formula; case; functional; remark; result
bare tetragonal SrTiO3(001), SrO-ended; ordered monolayer of the alcohol C18H38O (R-OH → RO* + H*, R = octadecyl, H* on a surface anion), packing density 4.95 molecules/nm², 3 per supercell; optB88-vdW on rev-vdW-DF2 geometries; not checked against measurements; SAM formation energy per molecule vs the unfunctionalized surface and gas-phase precursor (negative if exothermic) -3.39 eV
Si(100)-(2×1) with Br-saturated dimers (1 Br on each dimer Si); one impact of a neutral 25 eV Xe atom, normal incidence, aim point 0.1 Å from the highest-lying Si, line–atom distances 0.77 Å (Br, 2.1 Å above top) and 0.10 Å (Si, at top), 0 K slab, at the peak of the force on the projectile; r2SCAN; "not checked against measurements; one trajectory, not a mean"; potential energy V (zero for the slab at rest with the projectile far away) 9.86 eV
SiH3CH3 adsorbed on Si-terminated C54-TiSi2(111) precovered with 3.9 (Cp) per nm²; in-plane cell area 1.82 nm²; rev-vdW-DF2; the layer has a lower arrangement that the search missed; "r(C–H) within the adsorbate 1.10 angstrom; r(C–Si) within the adsorbate 1.87 angstrom; longest Si–H bond in the adsorbed species 1.50 angstrom"
Co(CH2CHCH2)(CO)3* → Co(CO)3* + CH2CHCH2* over CoSi(100) terminated by Co and Si, I precoverage 5.1 nm⁻²; in-plane cell area 1.56 nm²; harmonic transition-state theory on RPBE//rev-vdW-DF2; "may be too fast, as any rise to the separated fragments isn't counted; the reactant is unbound in this method, so this means little"; "200 °C forward rate constant, log10(k/s⁻¹) -18.8; 300 °C forward rate constant, log10(k/s⁻¹) -13.7; 400 °C forward rate constant, log10(k/s⁻¹) -10.1"